Simulation summary

NaAg(CN)2 (C2/c)
functional: HSE06
calculated band gap: 3.71 eV

C2 Nb1 Th1 (Pnma, no. 62)
functional: r2SCAN
calculated band gap: 0.00 eV

Sc3Cu2Cd (P4/mmm)
functional: r2SCAN
calculated band gap: 0.00 eV

N1 P3 Sc8 Se4 (R3̄m, no. 166)
functional: r2SCAN
calculated band gap: 0.00 eV

Co1 Fe4 La3 O15 Sr2 (R3m, no. 160)
functional: HSE06
calculated band gap: 0.39 eV

Pt(NH3)2(OH)2Cl2 (P21/m)
functional: HSE06
calculated band gap: 4.12 eV

Pb2FeO2BrCl (Cm)
functional: r²SCAN+U+rVV10
calculated band gap: 2.39 eV

B1 S3 Sn1 (P2₁/c, no. 14)
functional: HSE06
calculated band gap: 2.40 eV

Fe1 Mg3 O4 (C2/m, no. 12)
functional: HSE06
calculated band gap: 3.53 eV

B1 S1 Se1 (P1̄, no. 2)
functional: HSE06
calculated band gap: 2.66 eV

ScMgZn2 (Fm-3m)
functional: r2SCAN
calculated band gap: 0.00 eV

Bi1 F7 Rb2 (C2/c, no. 15)
functional: HSE06
calculated band gap: 4.31 eV

C₁₀H₁₀FN₂O₂V (C2/c, no. 15)
functional: HSE06
calculated band gap: 4.87 eV

Fe1 Na1 O8 Se2 (C2/m, no. 12)
functional: HSE06
calculated band gap: 3.62 eV

Ba2 Mn1 Nb1 S6 (Fm3̄m, no. 225)
functional: HSE06
calculated band gap: 0.00 eV

CaGe4O9 (C2)
functional: GW (G₀W₀@r²SCAN)
calculated band gap: 6.11 eV

K2 Np1 S6 Sc2 (C2/m, no. 12)
functional: HSE06
calculated band gap: 2.92 eV

Np2 Pb1 Rb2 Se6 (C2/m, no. 12)
functional: HSE06
calculated band gap: 1.85 eV

Au1 In3 O6 (P1̄, no. 2)
functional: HSE06
calculated band gap: 2.58 eV

Cs4 P2 Se9 (C2/c, no. 15)
functional: HSE06
calculated band gap: 2.44 eV

BaLaSb2Se6 (P21/c)
functional: r²SCAN+rVV10
calculated band gap: 0.76 eV

H13 Mg4 Na1 Os2 (P6₃/mmc, no. 194)
functional: HSE06
calculated band gap: 4.54 eV

CrAmCmHfO₆ (F4̄3m, no. 216)
functional: HSE06
calculated band gap: 1.39 eV

Cl6 Hg3 Te2 U1 (P2₁/c, no. 14)
functional: HSE06
calculated band gap: 3.14 eV
experiment: Cl6 Hg3 Te2 U1 (monoclinic): band gap = 2.6 eV (approximate)

C6H10HgO2 (P21/c)
functional: r²SCAN+rVV10
calculated band gap: 3.22 eV

Cr5Si3B (P63/mcm)
functional: r2SCAN
calculated band gap: 0.00 eV

C2S2Cl4 (P21/c)
functional: HSE06
calculated band gap: 4.25 eV

C₃₂H₂₈Co₃N₆O₁₀ (P1̄, no. 2)
functional: HSE06
calculated band gap: 2.98 eV

La1 Si1 V1 (P4/nmm, no. 129)
functional: r2SCAN
calculated band gap: 0.00 eV

C4H4ILiO5 (P21/c)
functional: HSE06
calculated band gap: 3.54 eV

Hf1 Se6 Zr3 (C2/m, no. 12)
functional: HSE06
calculated band gap: 0.00 eV

La1 Mn1 O6 Te1 (C2/c, no. 15)
functional: HSE06
calculated band gap: 2.89 eV